Simulation summary

Compound  Space group  Case  measured  Theory  Remark  Result
AlBNP  P3m1, No. 156  -3% biaxial strain in the (0001) plane  -  DFT-PBEsol  doubtful  mean electronic relative permittivity 7.585; long-wavelength refractive index (mean over directions) 2.754
zinc-blende CdS  F-43m, No. 216  at 4 GPa  CdS (hawleyite, F-43m) at ambient pressure: refractive index = 2.5 (at 589 nm); CdS (zincblende, F-43m) at ambient pressure: electronic permittivity = 5.27  DFT-PBEsol  doubtful  mean electronic relative permittivity 6.435; long-wavelength refractive index (mean over directions) 2.537
perovskite CdCsF3  -  +3.6% shear strain between [001] and [110]  -  DFT-PBEsol  -  mean electronic relative permittivity 2.644; long-wavelength refractive index (mean over directions) 1.626
barium cadmium phosphide BaCd2P2  P-3m1, No. 164  -0.8% biaxial strain in the (0001) plane  -  DFT-PBE  doubtful  mean electronic relative permittivity 12.57; long-wavelength refractive index (mean over directions) 3.545
ordered Sc0.5In0.5N  P4/mmm, No. 123  -  -  DFT-PBE  doubtful  mean electronic relative permittivity 11.65
AlGa2PAs2  P3m1, No. 156  +1.5% biaxial strain in the (11-20) plane, other dimensions held  -  DFT-r2SCAN  doubtful  mean electronic relative permittivity 10.01; long-wavelength refractive index (mean over directions) 3.163
zinc telluride ZnTe  -  +0.8% biaxial strain in the (001) plane  unstrained ZnTe (F-43m): electronic permittivity = 7.28 (300 K), refractive index = 2.79 (at 1064 nm)  DFT-PBEsol  doubtful  mean electronic relative permittivity 9.149; long-wavelength refractive index (mean over directions) 3.025
cassiterite (SnO2)  -  +1% biaxial strain in the (001) plane  unstrained SnO2 (rutile, P42/mnm): electronic permittivity = 4 (directional average)  DFT-PBE  doubtful  mean electronic relative permittivity 4.936
hafnium tin oxide HfSnO4  P-4m2, No. 115  -  -  DFT-PBEsol  -  mean electronic relative permittivity 5.311; long-wavelength refractive index (mean over directions) 2.305
zinc-blende AlP  F-43m  -  electronic permittivity = 7.4 (cubic), refractive index = 3 (zincblende, 300 K)  RPBE+D3  -  mean electronic relative permittivity 7.958; long-wavelength refractive index (mean over directions) 2.821; birefringence (extraordinary less ordinary index) 0.000
elpasolite YNaCs2Cl6  -  -  -  DFT-PBEsol  -  mean electronic relative permittivity 2.850; long-wavelength refractive index (mean over directions) 1.688; birefringence (extraordinary less ordinary index) 0.000
GaLiAsCl  I2_12_12_1, No. 24  -  -  DFT-PBEsol  doubtful  mean electronic relative permittivity 6.408